Calculated properties

Q: What does transition-state theory on r²SCAN-D4//PBE0-D3(BJ) give for the gas-phase reaction NbI5 + H2O → NbI4(OH) + HI (remark: not checked against measurements; the barrier from the reactants' complex may be much higher)?
A: The lg(k′/s⁻¹) at 200 °C and 100 Pa coreactant partial pressure, pseudo-first-order is 0.9, the lg(k′/s⁻¹) at 300 °C and 100 Pa coreactant partial pressure, pseudo-first-order is 1.2 and the lg(k′/s⁻¹) at 400 °C and 100 Pa coreactant partial pressure, pseudo-first-order is 1.4.

Q: What does transition-state theory on ωB97M(2)//PBE0-D3(BJ) give for the gas-phase reaction ZrH4 + H2S → ZrH3(SH) + H2 (remark: not checked against measurements; the reactants first form a complex; the barrier from the reactants' complex may be much higher; at the collision or kT/h limit)?
A: The lg(k′/s⁻¹) at 200 °C and 100 Pa coreactant partial pressure, pseudo-first-order is 6.9.